Calculated properties

compound & system & functional & result \\
\hline
an intermediate of the gas-phase ligand exchange NbBr5 + AlH3 → NbHBr4 + AlH2Br & singlet, with both the old and the new bonds & ωB97X-D3(BJ) & Nb-Br distance (bond that the reaction breaks) 2.73 Å; Nb-Br Mayer bond order (bond that the reaction breaks) 0.59; Al-H distance (bond that the reaction breaks) 1.72 Å; Al-H Mayer bond order (bond that the reaction breaks) 0.37; Nb-H distance (bond that the reaction forms) 1.85 Å; Nb-H Mayer bond order (bond that the reaction forms) 0.54 \\
gas-phase insertion reaction of SiF$_2$ with NbBr$_5$ giving Nb(SiBrF$_2$)Br$_4$ & - & ωB97X-D3(BJ) & Nb-Br distance (reacting bond in the first reactant) 2.45 Å; Nb-Br Mayer bond order (reacting bond in the first reactant) 1.16; Hirshfeld charge on the Nb in the first reactant 0.61 e \\
product adduct in the gas-phase ligand-exchange reaction of NbBr$_5$ with Al(CH$_3$)$_2$Cl to give NbBr$_4$Cl and Al(CH$_3$)$_2$Br & singlet state & ωB97X-D3(BJ) & Nb-Br distance (bond that the reaction breaks) 2.70 Å; Nb-Br Mayer bond order (bond that the reaction breaks) 0.66; Al-Cl distance (bond that the reaction breaks) 4.04 Å; Al-Cl Mayer bond order (bond that the reaction breaks) 0.00; Nb-Cl distance (bond that the reaction forms) 2.29 Å; Nb-Cl Mayer bond order (bond that the reaction forms) 1.22 \\
silyl-transfer reaction NbBr$_5$ + Si$_2$H$_6$ → Nb(SiH$_3$)Br$_4$ + SiH$_3$Br in the gas phase & - & ωB97X-D3(BJ) & Nb-Br distance (reacting bond in the first reactant) 2.45 Å; Nb-Br Mayer bond order (reacting bond in the first reactant) 1.16; Hirshfeld charge on the Nb in the first reactant 0.61 e; Si-Si distance (reacting bond in the second reactant) 2.33 Å; Si-Si Mayer bond order (reacting bond in the second reactant) 0.95; Hirshfeld charge on the Si at the reaction site in the second reactant 0.2 e \\
gas-phase reaction NbBr$_5$ + HCl → NbBr$_4$Cl + HBr & - & ωB97X-D3(BJ) & Nb-Br distance (reacting bond in the first reactant) 2.45 Å; Nb-Br Mayer bond order (reacting bond in the first reactant) 1.16; Hirshfeld charge on the Nb in the first reactant 0.61 e; H-Cl distance (reacting bond in the second reactant) 1.28 Å; H-Cl Mayer bond order (reacting bond in the second reactant) 0.99 \\
intermediate in the gas-phase ligand-exchange reaction NbBr$_5$ + BH$_3$ → NbHBr$_4$ + BH$_2$Br & singlet spin state, old bonds retained alongside the new & ωB97X-D3(BJ) & Nb-Br distance (bond that the reaction breaks) 2.61 Å; Nb-Br Mayer bond order (bond that the reaction breaks) 0.69; B-H distance (bond that the reaction breaks) 1.28 Å; B-H Mayer bond order (bond that the reaction breaks) 0.56; Nb-H distance (bond that the reaction forms) 1.94 Å; Nb-H Mayer bond order (bond that the reaction forms) 0.37 \\